## clean W(110) vs. amorphous SiO₂ with 4.1 OH/nm², initial uptake of isopropoxodimethylaluminium after the inhibitor aniline (100 Pa; a layer with a one-molecule gap in each cell wherever it stays), precursor pressure of 10 Pa
transition-state theory on r2SCAN+rVV10 (no better than guessing on published processes) results
remark: this method missed its lab check on sticking probabilities; first steps on ideal surfaces, not a film's selectivity; one patch of a glass that a learned potential made; the reference surface relaxed to a lower form; the slab has a lower form; this approach missed its lab check on selectivity; uptake on SiO2 may be too high; uptake on W(110) may be too high
log10 of the uptake rate on W(110) over that on SiO2 (150 °C): 0.0
log10 of the uptake rate on W(110) over that on SiO2 (250 °C): 0.0
log10 of the uptake rate on W(110) over that on SiO2 (350 °C): 0.0